O8Si3Sn [C2, monoclinic] (biaxially strained by +3% in the (001) plane) was studied in DFT (PBEsol), where its average in-plane stress (σxx + σyy)/2 (tensile > 0) equals 0.755 GPa.

Within DFT (PBEsol), intermetallic MnCo7 [Fm-3m, cubic] (biaxially strained by -1% in the (110) plane) (remark: doubtful) is found to have an average in-plane stress (σxx + σyy)/2 (tensile > 0) of -4.212 GPa.

Within DFT (r2SCAN), intermetallic MnPt2Al [Cmmm, orthorhombic] (+3% biaxial (010) strain at constant perpendicular cell length) (remark: not the ground state) is found to have an average in-plane stress (σxx + σyy)/2 (tensile > 0) of 10.36 GPa.

the indium gallium telluride In5Ga3Te8 [Pm, monoclinic] (biaxially strained by +1.5% in the (001) plane) was studied in DFT (PBEsol), where its average in-plane stress (σxx + σyy)/2 (tensile > 0) equals 1.314 GPa.

the niobium cobalt selenide NbCoSe2 [P-4m2, tetragonal] (biaxially strained by +2.4% in the (001) plane) was studied in r2SCAN+rVV10, where its average in-plane stress (σxx + σyy)/2 (tensile > 0) equals 3.123 GPa.

Within OFR2, the strontium calcium platinum antimonide SrCaPt4Sb4 [P4mm, tetragonal] (biaxially strained by +3% in the (001) plane) is found to have an average in-plane stress (σxx + σyy)/2 (tensile > 0) of 2.208 GPa.

Within DFT (PBEsol), the manganese nitride MnN [I4/mmm, tetragonal] (biaxially strained by +1% in the (001) plane) is found to have an average in-plane stress (σxx + σyy)/2 (tensile > 0) of 4.899 GPa.

intermetallic BaRh3Sn2 [P6/mmm, hexagonal] (biaxially strained by -2% in the (11-20) plane) was studied in DFT (r2SCAN), where its average in-plane stress (σxx + σyy)/2 (tensile > 0) equals -5.085 GPa.

Within DFT (r2SCAN), the strontium ruthenium iron oxide SrRuFeO6 [P-31c, trigonal] (biaxially strained by -4.5% in the (0001) plane) is found to have an average in-plane stress (σxx + σyy)/2 (tensile > 0) of -12.32 GPa.

NaS2Sb [C2/m, monoclinic] (+3% biaxial (001) strain at constant perpendicular cell length) was studied in DFT (PBEsol), where its average in-plane stress (σxx + σyy)/2 (tensile > 0) equals 2.802 GPa.

Within DFT (PBEsol), intermetallic CoPd [Pmma, orthorhombic] (biaxially strained by -1.5% in the (001) plane) is found to have an average in-plane stress (σxx + σyy)/2 (tensile > 0) of -5.769 GPa.

Within rMS-RPBEl, CaPdBN [P4/nmm] (+1% biaxial strain in the (110) plane) is found to have an average in-plane stress (σxx + σyy)/2 (tensile > 0) of 2.713 GPa.

Within DFT (r2SCAN), the lithium manganese copper oxide Li14MnCuO9 [P3, trigonal] (biaxially strained by +2% in the (0001) plane) is found to have an average in-plane stress (σxx + σyy)/2 (tensile > 0) of 2.724 GPa.

the cadmium mercury zinc telluride Cd3Hg2ZnTe6 [P3m1, trigonal] (+2.4% biaxial (0001) strain at constant perpendicular cell length) was studied in DFT (r2SCAN), where its average in-plane stress (σxx + σyy)/2 (tensile > 0) equals 2.024 GPa.

Within DFT (r2SCAN), the niobium tin carbide Nb3SnC [Cmcm, orthorhombic] (biaxially strained by +3% in the (100) plane) is found to have an average in-plane stress (σxx + σyy)/2 (tensile > 0) of 5.204 GPa.

UPt4B [P6/mmm] (+0.5% biaxial strain in the (11-20) plane) was studied in hybrid DFT (HSE06), where its average in-plane stress (σxx + σyy)/2 (tensile > 0) equals 1.621 GPa.

Within rev-vdW-DF2, Hf2S2Se8Sn3 [P3m1, trigonal] (+4.5% biaxial (0001) strain at constant perpendicular cell length) is found to have an average in-plane stress (σxx + σyy)/2 (tensile > 0) of 5.039 GPa.

Within DFT (r2SCAN), the lanthanum yttrium hafnium oxide LaY3Hf4O14 [R-3m, rhombohedral] (-1.5% biaxial (0001) strain at constant perpendicular cell length) is found to have an average in-plane stress (σxx + σyy)/2 (tensile > 0) of -7.176 GPa.

the magnesium cadmium zinc oxide MgCd2Zn2O5 [P1, triclinic] (-3% biaxial (001) strain at constant perpendicular cell length) was studied in DFT (r2SCAN), where its average in-plane stress (σxx + σyy)/2 (tensile > 0) equals -9.259 GPa.

intermetallic CrIr7 [Fm-3m, cubic] (+3% biaxial (111) strain at constant perpendicular cell length) was studied in DFT (PBEsol), where its average in-plane stress (σxx + σyy)/2 (tensile > 0) equals 22.15 GPa.

Within DFT (PBEsol), 2H-BaNiO3 (+2% biaxial (0001) strain at constant perpendicular cell length) is found to have an average in-plane stress (σxx + σyy)/2 (tensile > 0) of 4.194 GPa.

intermetallic Ni2Cu3 [Immm, orthorhombic] (biaxially strained by -1% in the (100) plane) was studied in HISS, where its average in-plane stress (σxx + σyy)/2 (tensile > 0) equals -3.070 GPa.

Within r2SCAN+D3(BJ), intermetallic Zr4In2AlGa [Cmmm, orthorhombic] (biaxially strained by -2% in the (001) plane) is found to have an average in-plane stress (σxx + σyy)/2 (tensile > 0) of -4.308 GPa.

C8H10N14O4 [P-1, triclinic] (biaxially strained by -2% in the (001) plane) was studied in PET-OMat-S+D3(BJ) (machine-learned potential), where its average in-plane stress (σxx + σyy)/2 (tensile > 0) equals -0.628 GPa.

Within DFT (PBEsol), hexagonal Fe3Ge (biaxially strained by -1.2% in the (0001) plane) is found to have an average in-plane stress (σxx + σyy)/2 (tensile > 0) of -5.402 GPa.

intermetallic TaPt6Pb [Amm2, orthorhombic] (biaxially strained by +1% in the (100) plane) was studied in EAM (force field) (remark: doubtful: it relaxed to a cell whose proportions differ from the given one's by over 8%), where its average in-plane stress (σxx + σyy)/2 (tensile > 0) equals 0.488 GPa.

the iron aluminum indium silicide Fe3AlInSi3 [P-1, triclinic] (+2% biaxial (001) strain at constant perpendicular cell length) was studied in DFT (r2SCAN), where its average in-plane stress (σxx + σyy)/2 (tensile > 0) equals 7.422 GPa.

Within DFT (PBEsol), intermetallic TaNb9 [P4/mmm, tetragonal] (biaxially strained by +2% in the (001) plane) is found to have an average in-plane stress (σxx + σyy)/2 (tensile > 0) of 4.234 GPa.

Pb3GeO8 [P2] (-3% biaxial strain in the (001) plane) was studied in DFT (r2SCAN), where its average in-plane stress (σxx + σyy)/2 (tensile > 0) equals -7.685 GPa.

LiYbAg2Sb2 [P-3m1] (+3% biaxial strain in the (0001) plane) was studied in DFT (r2SCAN), where its average in-plane stress (σxx + σyy)/2 (tensile > 0) equals 3.207 GPa.

orthorhombic CaO3Zr [Pnma, orthorhombic] (+2.4% biaxial (010) strain at constant perpendicular cell length) was studied in DFT (r2SCAN), where its average in-plane stress (σxx + σyy)/2 (tensile > 0) equals 8.751 GPa.

Within DFT (r2SCAN), intermetallic Y2Pt2In [P4/mbm, tetragonal] (biaxially strained by +1.5% in the (001) plane) is found to have an average in-plane stress (σxx + σyy)/2 (tensile > 0) of 2.361 GPa.